Calculated properties

Crystal	System	Functional	Remark	Harmonic normal-mode frequency [cm⁻¹]
clean Si(111)-2×2 with adatoms	band of the symmetric B-H stretch of BH3 bonded to Si (one mode per cell) at the reacting site after the step B2H6(g) → BH3* + BH3(g) (at an adatom and the nearest rest atom (bare Si and bare Si)), cell area 1.5 nm²	PBEsol	the product may have lower forms	2333